Simulation summary

indium gallium aluminum nitride In2Ga3AlN6 [Cm] by PBEsol -> mean distance from In to its 4 nearest neighbours 2.108 Å